DFT-r2SCAN run on tetragonal NiGe (P4/nmm) finished: density of states N(E) averaged over approximately EF ± 0.4 eV = 0.319 states/eV per atom
DFT-PBEsol run on orthorhombic AgYS2 (P2_12_12_1), I substituting for S (site 2 of 2), 1-in-16 replacement finished: substitution energy = 1.43 eV
DFT-HSE06 run on orthorhombic Zr4C3O (Cmmm), P substituting for O, 1-in-4 replacement (remark: doubtful: it includes the strain energy of another functional's geometry) finished: substitution energy = 4.00 eV
r2SCAN+D3(BJ) run on tetragonal TiTe (P4/nmm), 2D form, 4-layer stack finished: density of states N(E) averaged over approximately EF ± 0.2 eV = 0.684 states/eV per atom
DFT-HSE06 run on orthorhombic RhW3B3 (Cmcm) finished: density of states N(E) averaged over approximately EF ± 0.4 eV = 0.314 states/eV per atom
DFT-r2SCAN run on hexagonal GaTi3Zr3Sb2 (P-62m) finished: lattice parameter a = 7.258 Å, lattice parameter c = 3.934 Å, crystal density = 6.759 g/cm³, average nearest-neighbor distance = 2.751 Å, avg. distance from Sb to its 9 NNs = 2.930 Å
DFT-PBEsol run on monoclinic Zn3MgS2TeSe (Pm) finished: avg. distance from Te to its 4 NNs = 2.644 Å, avg. distance from Se to its 4 NNs = 2.479 Å
DFT-r2SCAN run on orthorhombic CuMgCa (Pbcm), neutral Ca interstitial, simulation box of 24 atoms finished: maximum atomic displacement in the host lattice = 0.927 Å
DFT-PBEsol run on monoclinic ZnCaF5 (C2/c) finished: density of states N(E) averaged over approximately EF ± 0.4 eV = 0.753 states/eV per atom
DFT-PBEsol run on Cd4SnS5 (I4/mmm), neutral Cd vacancy (site 2 of 2), 50-atom cell finished: density of states N(E) averaged over approximately EF ± 0.4 eV = 0.137 states/eV per atom
SOGGA11 run on orthorhombic V3C (Cmcm), Cr substituting for vanadium (15-fold site), 1-in-18 replacement finished: density of states N(E) averaged over approximately EF ± 0.4 eV = 0.588 states/eV per atom
r2SCAN+SOC run on tetragonal Hg2GeSe4 (I-4), Ga substituting for Hg (site 2 of 2), 1-in-10 replacement (remark: doubtful: it includes the strain energy of another functional's geometry) finished: substitution energy = -0.10 eV